First-principles data

crystal  system  method  remark  result
TaN(001)/a-Al2O3/TaN(001) (+4.8 O/nm²)  interstitial O (2.0 Å into the amorphous Al2O3 from the electrode's outer plane; nearest its centre are O at 0.0 Å, Ta at 1.8 Å and Al at 1.9 Å) in a stack  PBEsol on r2SCAN geometries  atoms' shifts narrowly missed their lab check; one small model of the interface; the stack has a lower, rebuilt form; includes a wider rearrangement of the stack; atoms move off their sites  defect-induced N 1s XPS binding energy shift in the initial-state approximation, averaged over 2 atoms located 3.0 Å from the center of the defect -0.05 eV; defect-induced initial-state O 1s core-level shift for one atom 3.0 Å from the defect center 0.10 eV; defect-induced initial-state Al 2p core-level shift for one atom 3.1 Å from the defect center -0.24 eV; defect-induced chemical shift of the oxygen 1s binding energy (initial state, one atom, 3rd highest value among 3 environments at 3.1 Å from the defect centre) -0.41 eV; initial-state ΔBE(O 1s) due to the defect (single atom, 2nd highest ΔBE of 3 site types 3.1 Å from defect center) -0.01 eV; initial-state O 1s BE shift due to the defect for the atom with the highest of 3 distinct values 3.1 Å from its center 0.34 eV
Si3N4/GaN structure with polar interfaces  N dangling bond (backed by two Si and one Ga) (charge -1; 1.1 Å into the amorphous Si3N4 from the interface at the Ga face (0001) of GaN; nearest its centre are N at 0.0 Å, Si at 1.7 Å and Si at 1.7 Å) in a stack  PBEsol on HSE06 geometries  atoms' shifts narrowly missed their lab check; one small model of the interface  defect-induced initial-state N 1s core-level shift for one atom 3.3 Å from the defect center -0.42 eV
commensurately strained Al0.25Ga0.75N on (0001) GaN  N vacancy (charge -1; 3.6 Å into the GaN from the interface at the N face (000-1) of GaN; nearest its centre are Ga at 1.8 Å, Ga at 1.8 Å and Ga at 1.8 Å) in a stack  PBEsol on HSE06 geometries  atoms' shifts narrowly missed their lab check; one small model of the interface; the alloy is an ordered stand-in  defect-induced N 1s XPS binding energy shift in the initial-state approximation, averaged over 4 atoms located 3.3 Å from the center of the defect -0.49 eV; defect-induced initial-state N 1s core-level shift for one atom 3.4 Å from the defect center -0.68 eV
TiN(001)/a-SiO2/TiN(001) (+1.7 O/nm²)  O vacancy (2.0 Å into the amorphous SiO2 from the electrode's outer plane; nearest its centre are Si at 1.3 Å, Si at 1.4 Å and Ti at 2.2 Å) in a stack  PBEsol on r2SCAN geometries  atoms' shifts narrowly missed their lab check; one small model of the interface  defect-induced initial-state N 1s core-level shift for one atom 2.5 Å from the defect center 0.11 eV; defect-induced O 1s XPS binding energy shift in the initial-state approximation, averaged over 2 atoms located 2.6 Å from the center of the defect -0.10 eV; defect-induced initial-state N 1s core-level shift for one atom 2.8 Å from the defect center 0.04 eV; defect-induced initial-state O 1s core-level shift for one atom 3.0 Å from the defect center -0.10 eV; defect-induced N 1s XPS binding energy shift in the initial-state approximation, averaged over 2 atoms located 3.1 Å from the center of the defect -0.01 eV; defect-induced initial-state Si 2p core-level shift for one atom 3.1 Å from the defect center -0.07 eV
TiN(001)/a-Ta2O5/TiN(001) (+5.2 O/nm²)  C on O's site (in the electrode's outer plane; nearest its centre are C at 0.0 Å, N at 1.4 Å and Ti at 2.1 Å) in a stack  PBEsol on r2SCAN geometries  atoms' shifts narrowly missed their lab check; one small model of the interface; includes a wider rearrangement of the stack; atoms move off their sites  defect-induced initial-state N 1s core-level shift for one atom 1.4 Å from the defect center 0.71 eV; defect-induced initial-state Ti 2p core-level shift for one atom 2.1 Å from the defect center -0.05 eV; defect-induced chemical shift of the titanium 2p binding energy (initial state, one atom, 3rd highest value among 3 environments at 2.2 Å from the defect centre) -0.50 eV; initial-state ΔBE(Ti 2p) due to the defect (single atom, 2nd highest ΔBE of 3 site types 2.2 Å from defect center) 0.00 eV; initial-state Ti 2p BE shift due to the defect for the atom with the highest of 3 distinct values 2.2 Å from its center 0.18 eV; defect-induced initial-state Ti 2p core-level shift for one atom 2.3 Å from the defect center -0.05 eV
metal-insulator-metal stack of amorphous HfO2 and amorphous SiO2 with TiN(001) electrodes (oxygen excess of 1.7 nm⁻²)  N on O's site (2.1 Å into the amorphous SiO2 from the electrode's outer plane; nearest its centre are N at 0.0 Å, Si at 1.7 Å and Ti at 1.7 Å) in a stack  PBEsol on r2SCAN geometries  atoms' shifts narrowly missed their lab check; one small model of the interface; the stack has a lower, rebuilt form  defect-induced initial-state N 1s core-level shift for one atom 3.2 Å from the defect center -0.12 eV; defect-induced O 1s XPS binding energy shift in the initial-state approximation, averaged over 3 atoms located 3.3 Å from the center of the defect 0.00 eV; defect-induced initial-state Si 2p core-level shift for one atom 3.4 Å from the defect center -0.03 eV; defect-induced initial-state Ti 2p core-level shift for one atom 3.5 Å from the defect center 0.04 eV; defect-induced initial-state Si 2p core-level shift for one atom 3.5 Å from the defect center -0.09 eV; defect-induced initial-state Ti 2p core-level shift for one atom 3.6 Å from the defect center 0.01 eV
monoclinic HfO2(001) between TiN(111) electrodes  O vacancy (0.9 Å outside the electrode's outer plane; nearest its centre are Hf at 1.8 Å, Ti at 1.9 Å and Ti at 2.0 Å) in a stack  PBEsol on r2SCAN geometries  atoms' shifts narrowly missed their lab check; one small model of the interface  defect-induced initial-state N 1s core-level shift for one atom 2.7 Å from the defect center 0.01 eV; defect-induced initial-state N 1s core-level shift for one atom 2.8 Å from the defect center -0.02 eV; defect-induced initial-state O 1s core-level shift for one atom 2.8 Å from the defect center -0.02 eV; defect-induced initial-state O 1s core-level shift for one atom 2.9 Å from the defect center 0.09 eV; defect-induced O 1s XPS binding energy shift in the initial-state approximation, averaged over 2 atoms located 3.1 Å from the center of the defect 0.06 eV; defect-induced initial-state Ti 2p core-level shift for one atom 3.3 Å from the defect center 0.01 eV